DFT results

r-boron nitride, isolated sheet, number of layers: 4 | HSE (remark: doubtful) | valence band maximum below the vacuum level: 6.68 eV